DFT results

CdCu2GeS2Se2 in P1 by MACE-MPA-0 (machine-learned potential) => enthalpy of formation -0.4 eV/atom
MoN6Zr5 in P-3m1 by r2SCAN+rVV10 => enthalpy of formation -1.7 eV/atom